Calculated properties

Crystal  Theory  Remark  dTS(ad–Ru), shortest, lowest-barrier hop [Å]  hTS of the easiest hop (zero at the clean surface's outermost atom) [Å]  net Bader charge at the saddle point of the lowest-energy hopping path [e]  Magnitude of the adatom's Hirshfeld magnetic moment (spin only) at the easiest hop's transition state [μ_B]
single Co adatom on Ru(0001) with W in a quarter of its top layer  r2SCAN+rVV10  the added element's arrangement is assumed  2.36  1.94  0.12  2.12